Calculated properties

Calculations on RbCs (P4/mmm) (+1% (100) biaxial strain) with PBE yield a computed band gap of 0.00 eV.
With PBE0@PBE, we obtain for HgZnMgTe₃ (Imm2) a computed band gap of 2.12 eV.
With PBEsol, we obtain for AgW (Cmmm) (external pressure of 7.5 GPa) a computed band gap of 0.00 eV.
Calculations on Ir₃WO₈ (R3̄) with r2SCAN yield a computed band gap of 0.00 eV.
Calculations on BiBO₃ (Pnma) (external pressure of 3 GPa) with r2SCAN yield a computed band gap of 3.51 eV.
Calculations on thortveitite-type Mg2As2O7 (C2/m) (-1.6% uniaxial strain along [100]) with PBEsol yield a computed band gap of 3.22 eV.
With GW (G₀W₀@PBE), we obtain for Cd3SeTe2 (P3m1) a computed band gap of 0.79 eV.
Calculations on Si₂CN (R3̄m) with r2SCAN yield a computed band gap of 0.00 eV.
With PBE, we obtain for HgRu₂Si (P4/mmm) a computed band gap of 0.00 eV.
Calculations on MgZnSi2N4 (P21) (-3% uniaxial strain along [001]) with PBE yield a computed band gap of 3.67 eV.
Calculations on In₂Zn₂CdO₆ (R3m) with r2SCAN yield a computed band gap of 0.80 eV.
Calculations on SnSiO₄ (P2₁/c) (+2.4% (001) biaxial strain) with GW (G₀W₀@PBE) yield a computed band gap of 3.81 eV.
With PBE, we obtain for Si₆C₅Ge (Cm) a computed band gap of 0.00 eV.
In the lab, MoTe2 (P63/mmc) shows a band gap of 1.0 eV (single crystal, resistivity versus temperature). With GW (G₀W₀@PBE), we obtain for 2H-MoTe₂ a computed band gap of 0.97 eV.
Calculations on HfSSe (P3̄m1) with HSE06@PBE yield a computed band gap of 0.92 eV.
With r2SCAN, we obtain for Cd₄S₃Se (Pmm2) a computed band gap of 1.33 eV.
Calculations on TaMoTe4 (Pm) with rev-vdW-DF2 yield a computed band gap of 0.00 eV.
With r2SCAN, we obtain for AlGaB₂N₄ (Pmm2) a computed band gap of 2.89 eV.
Calculations on Ru₃NbTa₂ (P4/mmm) (-3% (001) biaxial strain) with PBEsol yield a computed band gap of 0.00 eV.
With RPBE, we obtain for TiZrMn₂O₆ (R3) (+3.6% biaxial (0001) strain at constant perpendicular cell length) (remark: not the ground state) a computed band gap of 0.67 eV.
Measurements on unstrained GaN (hexagonal, P63mc) find a band gap of 3.4 eV. With PBE+D3, we obtain for wurtzite GaN (P63mc) (-1.5% biaxial strain in the (11-20) plane) a computed band gap of 1.90 eV.
With PBEsol, we obtain for a free-standing 2D crystal of GaIn₅S₆ (with the lattice vectors of In₅GaSe₆) a computed band gap of 1.21 eV.
When unstrained SiC (3C, F-43m) is measured, the band gap is 2.23 eV. Calculations on 3C-SiC (F-43m) (+2% biaxial strain in the (111) plane, other dimensions held) with RPBE yield a computed band gap of 1.30 eV.
Calculations on Y2ScGaN4 (R-3m) with TPSS yield a computed band gap of 0.58 eV.
In experiments on unstrained CdGa2Se4 (defect chalcopyrite, I-4), the band gap is 2.43 eV (298 K). With HSE06@PBE, we obtain for defect chalcopyrite CdGa2Se4 (I-4) (+1.5% biaxial strain in the (110) plane) a computed band gap of 2.14 eV.
With HSE06@PBE, we obtain for a free-standing 2D crystal of WSSe a computed band gap of 2.37 eV.
Calculations on HgCd (R-3m) with LDA yield a computed band gap of 0.00 eV.
Calculations on GeSiO₄ (Cmmm) (+1% (001) biaxial strain) with GW (G₀W₀@PBE) yield a computed band gap of 5.38 eV.
Calculations on AlInPSb (P3m1) with HSE06 yield a computed band gap of 0.79 eV.
Calculations on ZnHgSeTe (R3m) with B3LYP yield a computed band gap of 0.37 eV.
Calculations on Hg₂PbS₂Se (P3m1) with HSE06 yield a computed band gap of 0.72 eV.
With HSE06@PBE, we obtain for Ge₃Si₃N₈ (P6̄) a computed band gap of 4.50 eV.